[PBEsol] Na5HF4 (C2/m), +1% biaxial strain in the (010) plane: E_strain = 0.391 meV atom⁻¹, mean in-plane normal stress in the tension-positive convention = 0.874 GPa
[SevenNet-0 (machine-learned potential)] CdPb4S4Se (R3m), +1.5% uniaxial strain along [11-20]: E_strain = 0.700 meV atom⁻¹, uniaxial stress (tension positive) = 0.570 GPa
[AK13] molybdenum diselenide (P-6m2), 2 GPa: strong-absorption onset (α = 10 μm⁻¹) = 1.639 eV, spectral reflectance at 589 nm = 43.36 %, refractive index at 589 nm = 4.722, extinction coefficient k at 589 nm = 0.781, refractive index at 193 nm = 1.109, extinction coefficient k at 193 nm = 1.974 [measured: MoSe2 (2H, P63/mmc) at ambient pressure: refractive index 4.93 (at 590 nm, Kramers-Kronig reflectivity)]
[PBEsol] cadmium metavanadate (Amm2): enthalpy of formation = -2.0 eV atom⁻¹
[SCAN] GeMnZr (I4/mmm), +0.75% axial strain in the [001] direction (remark: doubtful): E_strain = 0.645 meV atom⁻¹, uniaxial stress (tension positive) = 1.548 GPa
[HSE06+BSE] B2GaLuO6 (R-3), ε_biax = +3% in the (0001) plane, all other strains zero (remark: doubtful): electron–hole binding energy of the lowest direct excitonic state = 0.842 eV, lowest optically allowed excitonic transition energy = 5.696 eV, n at 589 nm including e–h interaction = 1.936
[PET-MAD-S 1.6 (machine-learned potential)] H6SnZn (R-3) (remark: doubtful): compression modulus = 55 GPa
[HSE06] HgK2Se4Sn (I-42m): electron band mass = 0.25 m_0
[LDA] barium orthosilicate (P2_1/m), ε_biax = -3.6% in the (100) plane: electron band mass = 0.45 m_0
[r²SCAN] Ru3OsTe4Se4 (C2/m): shortest center-to-vertex distance in the Os coordination polyhedron = 2.502 angstrom, distance from osmium to the furthest atom in its first coordination sphere = 2.608 angstrom
[HSE06+D3] ordered In0.75Ga0.25Se (R3m): calculated band-gap energy = 1.2 eV
[PET-MAD-S 1.6+D3(BJ) (machine-learned potential)] Hf4S3Se7Sn (P3m1): enthalpy of formation = -1.4 eV atom⁻¹
[rev-vdW-DF2] H4I2NiO2 (Pmna), 2.5 GPa: magnetization M = 0.2 μ_B/atom
[PBEsol] Hf5Ti3Ta6 (Pm): average DOS within approximately ±0.4 eV of the Fermi level = 1.262 states/eV per atom
[PET-OMAD-S (machine-learned potential)] Ge4SiSn (P3m1): enthalpy of formation = 0.1 eV atom⁻¹
[PBEsol] CuSeSn6Te (P-6): enthalpy of formation = 0.0 eV atom⁻¹